Simulation summary

- HfF4(-111), reaction Hf* + 4 F* + 2 CH3OH(g) → Hf vacancy + HfF2(OCH3)2(g) + 2 HF(g) at a top Hf atom (originally bonded to 6 F), 1.78 nm² cell: ωB97M-V//r2SCAN+rVV10 (remark: r2SCAN+rVV10 missed its lab check on which materials etch) overall reaction energy per atom removed 3.70 eV
- oxidation of the Si-C bond in the SiC-or-SiCO model cluster Si(OH)F2-CH2SiH3 by H2SO5 in water, 3 more explicit waters, c(etchant) = 1 mol/L, etchant preassembled, oxidation in multiple steps: LC-ωPBE-D3(BJ)/SMD//B3LYP-D4 (remark: this method missed its lab check) Gibbs energy barrier at 25 °C (largest rise from the reactants or any minimum reached first) 151.8 kJ/mol, log10 of the Eyring rate per bond in s⁻¹ (25 °C, 1 mol/L of preassociated etchant) -13.8
- bixbyite In2O3 in Ia-3, Al on In's site next to N on O's site, charge 0, spin 1/2, on the In site with 6 O at a mean 2.18 Å, about C1 symmetry, nucleus: In with 1 N at 2.16 Å and 5 O at 2.16 to 2.24 Å, 2.16 Å from the atom with the most spin: HSE06 quadrupole coupling eQVzz/h of ¹¹⁵In -176 MHz, field-gradient asymmetry η 0.88, net spin on the atom (in its Voronoi cell) -0.006 electrons, net s spin on the atom (in its PAW sphere) -0.008 electrons, net p spin on the atom (in its PAW sphere) -0.005 electrons, net d spin on the atom (in its PAW sphere) 0.002 electrons
- gas-phase ion-pair formation e⁻ + SiCl2(OSiMe3) → SiCl(OSiMe3)⁺ + Cl⁻ + e⁻: CCSD(T)//ωB97X-D3(BJ) (remark: not checked against measurements) thermochemical threshold energy at 0 K 7.98 eV
- hexagonal La2O3, N_O–Al_La center, charge +2, spin 1/2, on the O site with 4 La at a mean 2.39 Å, about C1 symmetry, nucleus: N with 1 O at 1.37 Å, 1 Al at 1.94 Å and 2 La at 2.65 to 2.88 Å, part of the defect and with the most spin: HSE06 net p spin on the atom (in its PAW sphere) 0.438 electrons
- Ta4N5 in I4/m, No. 87, H_i migration, highest saddle point along the three-dimensional migration path, H with 2 N in its first coordination shell: r2SCAN vibrational energy ħω of H in the fixed host (lower of two modes across the path) 122 meV, vibrational energy ħω of H in the fixed host (higher of two modes across the path) 248 meV
- zinc blende Al0.75Sc0.25N with C on 4.17% of the anion sites and O on 4.17% of the anion sites, stress-free, one quasi-random Al36Sc12C2N44O2 cell: r2SCAN+rVV10 (remark: not checked against measurements) energy relative to the wurtzite phase 116.3 meV per formula unit
- the aqueous cleavage of the Si-N bond of SiF3-NHSi(NH2)3 (a cluster model of silicon nitride) by OH⁻, 3 further explicit waters, etchant at 1 mol/L, associative path: ωB97M-V/SMD//B3LYP-D4 (remark: this method missed its lab check) electronic energy of the reactant complex relative to the separated reactants -56.8 kJ/mol, electronic energy of the first transition state relative to the separated reactants (Si-O forms and H transfer) -36.4 kJ/mol, electronic energy of the first intermediate relative to the separated reactants (adduct) -145.4 kJ/mol, electronic energy of the second transition state relative to the separated reactants (H transfer) -76.6 kJ/mol, electronic energy of the second intermediate relative to the separated reactants (adduct) -98.3 kJ/mol, electronic energy of the third transition state relative to the separated reactants (H transfer) -90.9 kJ/mol
- TiSi2 in Cmcm, Ni migration by the vacancy mechanism, on Si's site, paired with a vacancy of Si, axes a < c < b: optB86b-vdW on r2SCAN geometries (remark: not checked against measurements; activation energies built on it missed their lab check) migration barrier (within the (010) plane) 1.25 eV, upper bound on the migration barrier (in all three dimensions) 2.29 eV, top of the highest hop in which the guest moves (above the lowest guest-vacancy pair) 1.25 eV
- Ge-Ge bond rupture of GeH-Ge under attack by HF2⁻ in aqueous solution, at a corner of a ten-atom cage of germanium with H caps, as on a (111) face (cluster model), direct mechanism with no adduct intermediate, 3 additional explicit waters, etchant concentration 1 mol/L: ωB97M-V/SMD//B3LYP-D4 (remark: this method missed its lab check; no saddle was found, so a constrained structure stands in for it) electronic energy of the first transition state relative to the separated reactants (Ge-F forms, Ge-Ge breaks and 2 H transfers) 96.6 kJ/mol
- gas-phase reaction between AlH(CH3)2 and CF3 yielding AlH(CH2)(CH3) and CHF3 by abstraction: transition-state theory with Eckart tunneling on ωB97M-V//ωB97X-D3(BJ) log10 of the rate constant in cm³ molecule⁻¹ s⁻¹ (100 °C, high-pressure limit) -17.9, log10 of the rate constant in cm³ molecule⁻¹ s⁻¹ (200 °C, high-pressure limit) -17.2, log10 of the rate constant in cm³ molecule⁻¹ s⁻¹ (300 °C, high-pressure limit) -16.7, log10 of the rate constant in cm³ molecule⁻¹ s⁻¹ (400 °C, high-pressure limit) -16.3
- In-Ga-O in the amorphous phase (In:Ga at. ratio 1:1), O atom (bonded to 1 In and 2 Ga; 2.82 Å from the defect) at an O vacancy (charge 0; the missing O was bonded to 1 In and 2 Ga; nearest metals Ga at 1.5 Å, In at 1.6 Å, Ga at 2.6 Å, Ga at 3.3 Å and In at 3.4 Å): r2SCAN (remark: not checked against measurements; a learned potential made the glass; with the core hole its sign may differ) initial-state O 1s binding-energy shift (relative to its element's mean in the defect-free film) 0.02 eV, initial-state O 1s binding-energy shift (relative to the same atom without the defect) -0.12 eV
- the reaction CH2C* + O* → CHC* + OH* on Rh(100): harmonic transition-state theory on r2SCAN+rVV10//rev-vdW-DF2 (remark: the same calculation in rev-vdW-DF2 missed its lab check on barriers) log10 of the forward rate constant in s⁻¹ (200 °C, per site at unit coverages) 4.0, log10 of the forward rate constant in s⁻¹ (300 °C, per site at unit coverages) 5.5, log10 of the forward rate constant in s⁻¹ (400 °C, per site at unit coverages) 6.6, log10 of the backward rate constant in s⁻¹ (300 °C, per site at unit coverages) 3.7
- interstitial Rh in a-SiCN:H with 21 at.% H, net charge +3, Fermi energy at midgap, cell average over ground-state sites: r2SCAN+rVV10 on r2SCAN geometries (remark: not checked against measurements; the glass is a bond-switching model; the guest binds to a flaw of the glass in some cells) solution energy (against bulk Rh) 3.25 eV, solution energy (against a free Rh atom) -2.54 eV
- β-Si3N4, Va_N–C_N center, first N site 3-coordinate by Si, mean 1.73 Å, second N site 3-coordinate by Si, mean 1.74 Å, spin-only moments 1 μB (charge +1) and 0 μB (charge 0), charge +1 in a higher-lying local minimum: HSE06 (remark: one charge is never the lowest (negative U); one vibration describes it poorly; such barriers missed their lab check, and real ones can be far lower) Marcus capture barrier (hole capture at charge 0) 0.00 eV
- centrosymmetric orthorhombic (Pbcn) Hf0.5Zr0.5O2 with Y dopants on 6.25% and W dopants on 3.12% of the metal sites, stress-free, Zr15Hf14Y2WO64 SQS supercell, one configuration: r2SCAN+rVV10 volume per cation site 36.85 Å³
- α-Al2O3, Sc_Al defect, charge +1, spin 1/2, about C1 symmetry, nucleus: Sc with 6 O at 1.98 to 2.12 Å, part of the defect, 4.29 Å from the atom with the most spin: HSE06 (remark: transition-metal guests' couplings missed their lab check) isotropic ⁴⁵Sc hyperfine coupling a 4.70 MHz, axial ⁴⁵Sc hyperfine coupling b (A∥ = a + 2b) 1.75 MHz
- In-Ga-O in the amorphous phase (In:Ga at. ratio 1:5), O atom (bonded to 3 Ga; 2.92 Å from the defect) at an O vacancy holding one H (charge +1; as H on metal; the missing O was bonded to 3 Ga; nearest metals Ga at 1.7 Å, Ga at 2.1 Å, Ga at 2.2 Å, Ga at 3.4 Å and Ga at 3.6 Å): r2SCAN (remark: not checked against measurements; a learned potential made the glass; the structure isn't a minimum in HSE06; without the cell's charged background, about 0.2 eV higher per unit of positive charge; with the core hole its sign may differ) initial-state O 1s binding-energy shift (relative to its element's mean in the defect-free film) -0.06 eV, initial-state O 1s binding-energy shift (relative to the same atom without the defect) 0.16 eV
- *MoCl5 → *MoCl4 + *Cl on Mo(321) predosed with chlorine to 7.2 atoms nm⁻², slab cell with a surface area of 1.11 nm²: harmonic transition-state theory on RPBE//rev-vdW-DF2 (remark: the layer rearranges into a higher form than its reference, and a lower one may exist; the barrier may be too high, as the path starts above the reactants' lowest state; no saddle was found on the path; the reactant is unbound in this method, so this means little) log10 of the forward rate constant in s⁻¹ (200 °C) 8.6, log10 of the forward rate constant in s⁻¹ (300 °C) 9.4, log10 of the forward rate constant in s⁻¹ (400 °C) 10.0
- second transition state in the aqueous cleavage of the Si-N bond of SiF3-NHSiF3 (a cluster model of silicon nitride) by acid hydrolysis with H3O⁺, 3 further explicit waters, etchant at 1 mol/L, associative path; at this point: H transfer: B3LYP-D4/C-PCM Si-N distance (bond to the leaving group) 1.729 Å, magnitude of the imaginary frequency 208 cm-1
- the gas-phase protolysis TiCl4 + CH3C(O)OH → Ti(CH3C(O)O)Cl3 + HCl: PBE0-D3(BJ) on a saddle from the learned potential OrbMol-v2 (remark: not checked against measurements; DFT didn't confirm this saddle) transition-state electronic energy relative to the separated reactants (singlet path) 6.7 kJ/mol
- As_C at a C dangling-bond site backed by three Si atoms near the SiO2/4H-SiC{0001} interface, 1.0 Å inside 4H-SiC from interface 2, SiO2/4H-SiC on the (000-1) C face: HSE06 (remark: one site in one model; this method missed its lab check) isotropic As-75 hyperfine coupling of the atom with the most spin (charge state +1) -16.5 MHz
- amorphous multicomponent oxide with In, Ga and Zn cations in a mole ratio of 1:2:1, Ga atom (with a share of the trapped electrons; neighbours O at 1.88, 1.90 and 1.93 Å; nearest metal In at 2.70 Å; 1.42 Å from the defect) at an O vacancy (charge 0; the missing O was bonded to 1 In and 3 Ga; nearest metals Ga at 1.4 Å, In at 2.0 Å, Ga at 2.3 Å, Ga at 2.6 Å and Ga at 3.5 Å): LAK on r2SCAN geometries (remark: such values missed their lab check; a learned potential made the glass) quadrupole coupling C_Q of ⁷¹Ga 15.9 MHz, field-gradient asymmetry η 0.41
- In-Ga-O in the amorphous phase (In:Ga at. ratio 2:1), Ga atom (neighbours O at 1.83, 1.83 and 1.84 Å; H at 1.57 Å; nearest metal In at 3.21 Å; 1.58 Å from the defect) at interstitial H (charge -1; as H on metal; nearest metals Ga at 1.6 Å, In at 2.1 Å, In at 2.6 Å, In at 3.2 Å and In at 3.5 Å): LAK on r2SCAN geometries (remark: such values missed their lab check; a learned potential made the glass; usually not the lowest form at this charge) quadrupole coupling C_Q of ⁷¹Ga 9.8 MHz, field-gradient asymmetry η 0.33